{"compound": "barium tantalum bismuth oxide (BaTaBiO6)", "space_group": "P312", "method": "PET-MAD-S 1.6+D3(BJ) (machine-learned potential)", "C44 [GPa]": 30.59, "Poisson's ratio (Voigt–Reuss–Hill average)": 0.328, "polycrystalline longitudinal sound velocity [km/s]": 4.325, "transverse sound velocity vt of the polycrystalline aggregate [km/s]": 2.189, "θD from elastic constants [K]": 287.4}